Calculated properties

1. SiGe (No. 156), neutral vacancy on the Ge sublattice, cell size N_atoms = 36: DFT (PBEsol) average outward relaxation of the first-neighbor shell around the defect -0.303 Å, largest atomic shift in the host crystal 0.320 Å
2. CaCoAuAl₉ (No. 187), neutral Co interstitial, cell size N_atoms = 24: DFT (PBEsol) largest atomic shift in the host crystal 0.715 Å
3. Mg₂Be₄P₃N (No. 8), (0 1 0)-oriented surface, 3.5 Å thin film: HSE06@PBE E_vac − E_VBM 5.80 eV
4. SnPbS2 (P4/mmm): PBE0 (remark: doubtful: it includes the strain energy of another functional's geometry) mixing energy relative to PbS and SnS in the Fm3̄m structure 16.91 meV/atom
5. marcasite FeTe2 (Pnnm), (010) surface, 15.4 Å film: PET-OMat-S (machine-learned potential) surface energy per unit area 0.67 J/m²
6. Al4P3Sb (R3m): DFT (r2SCAN) computed band gap 0.30 eV
7. Mg₂HgZnO₄ (No. 38), (0 1 0)-oriented surface, 8.0 Å thin film: r²SCAN+rVV10 (remark: doubtful: the cells may differ in a second way, such as a distortion that only some of them made, so their differences needn't come from the stated change) work function φ 5.41 eV
8. Hf₂S (No. 194), (101̄0)-oriented surface, 11.7 Å thin film: DFT (PBE) average nearest-neighbor distance ⟨dNN⟩ 2.587 Å, slab thickness between the outermost nuclei 10.51 Å, shortest interatomic distance d_min 2.526 Å